Calculated properties

Crystal & System & Functional & Remark & ΔE$_{des}$ of the etch product [eV] \\
\hline
fluorinated m-HfO$_2$($\bar{1}$11) with 18.3 F/nm² & reaction Hf(acac)* + 3 F* → Hf vacancy + HfF3(acac)(g) at a top Hf atom (originally bonded to 6 F; already out on the surface, 6.3 Å from its lattice site), for a reconstructed variant of the surface, lateral cell area 1.31 nm² & ωB97M-V//r2SCAN+rVV10 & not checked against measurements; the surface has many rebuilt forms, and lower ones may exist; the surface is metastable, as it has a lower form & 3.29 \\